Formula & Symmetry & Case & experiment & Method & Remark & Result \\
\hline
Sb2Se3 & - & neutral Sb-on-Se antisite (3-fold site) in a sheet, 35-atom cell, Se-rich & - & DFT-PBEsol & - & defect formation enthalpy ΔH_f 1.78 eV \\
GeSb2Se4 & R3m & - & - & rev-vdW-DF2 & - & volume 26.0 Å3/atom \\
In2Ga2AlP5 (11-20) & R3m & thickness t = 4.0 Å & - & revPBE+D3(BJ) & - & ionization potential 5.60 eV \\
Mo4SeS3Te4 & - & Ta atom occupying a Mo lattice site (next to 2 S, 1 Se and 3 Te) in a sheet, 1 out of 16 & - & DFT (LDA) & doubtful: it includes the strain energy of another functional's geometry & substitution energy -0.32 eV \\
Ge3Si3N8 & Imm2 & neutral N vacancy (site 3 of 4), 28-atom cell, from the pure elements & - & DFT-PBE & - & defect formation enthalpy ΔH_f 3.65 eV \\
CdCl2 (cadmium dichloride) & - & ultrathin sheet, +0.8% in-plane biaxial strain & - & DFT-PBEsol & - & ionization potential 7.95 eV \\
TaPtSi2 & Pmn21 & - & - & DFT-PBE & doubtful: it includes the strain energy of another functional's geometry & formation energy from the elements -0.38 eV per atom \\
Ga3AsP2 & Cmc21 & - & - & PBE+D3 & doubtful: it includes the strain energy of another functional's geometry & formation energy from the elements -0.39 eV per atom \\
CrCl3 & - & sheet & - & DFT-PBE & - & largest atomic spin magnetic moment 2.725 Bohr magnetons \\
ordered Hf0.6Ti0.4N & R-3m & Zr atom occupying a Hf lattice site (site 1 of 2), with 16.7% zirconium & - & DFT-PBE & - & cell parameter a 3.152 angstrom; mean dopant–neighbour distance over the 6 closest atoms 2.284 angstrom; relative change in volume per atom 0.303 % \\
ordered Cd0.5Zn0.5Te & P3m1 & In atom occupying a Cd lattice site (site 2 of 3), with 16.7% indium & - & RPBE & doubtful & net spin magnetization integrated over the cell 0.261 Bohr magnetons; largest atomic spin magnetic moment 0.057 Bohr magnetons \\
Ni2MnGa (100) & I4/mmm & thickness t = 7.6 Å & - & DFT-PBE & - & surface energy 1.75 J m⁻² \\
HfSiC2 & P3m1 & - & - & RPBE & - & calculated max. energy gap near E_F 1.001 eV; calculated HOMO-LUMO gap 1.001 eV \\
ordered W0.5Mo0.5Te2 & P-3m1 & Bi atom occupying a Mo lattice site, 1 out of 6 & - & rev-vdW-DF2 & - & cell parameter a 3.595 angstrom; mean dopant–neighbour distance over the 6 closest atoms 3.038 angstrom; relative change in volume per atom 3.056 % \\
Ti3Se4 & P63/m & - & - & DFT-PBE & - & cell parameter a 9.924 angstrom; c lattice constant 3.563 angstrom; theoretical density 5.021 g/cc; mean nearest-neighbour (NN) spacing 2.563 angstrom; shortest nearest-neighbor distance 2.555 angstrom \\
YInGeMoS8 & I-4m2 & - & - & SevenNet-0 (machine-learned potential) & doubtful: the cell and its end members may not have kept one structure & enthalpy of mixing ΔH_mix from the I-4m2 end members Y2GeMoS8 and In2GeMoS8 78.68 meV per atom \\
Cs2PbSnBr2Cl4 & I4/mmm & - & - & DFT-PBEsol & - & hole conductivity effective mass (directional harmonic mean) 0.097 mₑ \\
NiO & P42/mmc & (101) surface, 12.1 Å film & - & RPBE & - & surface energy 0.91 J m⁻² \\
Na6Cl5Br & P2/m & - & - & HSE06@PBE & - & calculated max. energy gap near E_F 5.999 eV; calculated HOMO-LUMO gap 5.999 eV \\
NiAl & R-3m & (11-20) surface, 8.1 Å film & bulk NiAl (CsCl structure, Pm-3m): band gap = 0 eV (metallic, no gap) & DFT-PBEsol & - & calculated band gap E_g 0.00 eV \\
Ge2N2O (010) & Cmc21 & thickness t = 11.7 Å & - & DFT-PBEsol & - & CBM depth below vacuum 5.06 eV \\
CdZn2S2Se (100) & Imm2 & thickness t = 4.0 Å & - & PBE+D4 & doubtful: it includes the strain energy of another functional's geometry & surface energy 0.46 J m⁻² \\
GaAlO3 (11-20) & R3c & thickness t = 7.3 Å & - & DFT (LDA) & doubtful: it includes the strain energy of another functional's geometry & surface energy 2.19 J m⁻² \\
PtNiSi2 (100) & Pmn21 & thickness t = 7.0 Å & - & PET-OMat-S (machine-learned potential) & - & surface energy 1.51 J m⁻² \\
rock-salt SrO & Fm-3m & (110) surface, 7.2 Å film & - & DFT-PBEsol & - & ionization potential 3.20 eV \\
NaCrSe2 & R-3m & (11-20) surface, 3.7 Å film & - & DFT-PBE & - & work function 4.08 eV \\
ordered Ta0.5Nb0.5Al3 & C2/m & Zn atom occupying an Al lattice site (next to 8 Al, 2 Nb and 2 Ta), 1 out of 18 & - & DFT-PBE & doubtful: it includes the strain energy of another functional's geometry & substitution energy 0.31 eV \\
GeSi2 & P-3m1 & Bi substituting for Ge, under +1% of biaxial strain in the (0001) plane ({111} on the underlying cubic axes), 1 in 8 & - & DFT-PBEsol & doubtful & net spin magnetization integrated over the cell 0.306 Bohr magnetons; largest atomic spin magnetic moment 0.009 Bohr magnetons \\
A15 Ta3Si & Pm-3n & Bi atom occupying a Si lattice site, with 25% bismuth & - & SCAN & - & N(E) within ~0.4 eV of E_F 0.705 states/eV per atom \\
InAlPAs (11-20) & R3m & thickness t = 6.2 Å & - & DFT-PBE & - & mean nearest-neighbour (NN) spacing 2.453 angstrom; film thickness (nucleus to nucleus) 4.888 angstrom; shortest nearest-neighbor distance 2.362 angstrom \\
ZrTiN2Cl2 & Pmm2 & sheet, 2 layers & - & PBE+D3(BJ) & - & hole conductivity effective mass (directional harmonic mean) 0.320 mₑ \\
full-Heusler CrCo2Si & - & - & - & optB88-vdW & - & net magnetization 1.00 μB/atom \\